Simulation summary

AlSBr [R3m] by rev-vdW-DF2 => energy relative to the P21/m structure 3.30 meV/atom
VHg [Pm-3m] by r2SCAN meta-GGA (remark: not the ground state; doubtful) => energy relative to the P21/m structure 71.38 meV/atom
BiAgRbCs [Ama2] by optB88-vdW => energy relative to the P21/m structure 7.06 meV/atom